B2 NiGa (space group Pm-3m) / DFT (PBE) (remark: without LO-TO splitting) / highest optical phonon frequency at Γ 198 cm-1
InSe (space group I4/mcm), on the lattice of InTe / MACE-MPA-0 (machine-learned potential) (remark: without LO-TO splitting) / highest optical phonon frequency at Γ 201 cm-1; vs experimental value: unstrained InSe (γ (3R), R3m): highest zone-centre phonon 225 cm⁻¹ (single crystal, A1 nonpolar mode, Raman scattering)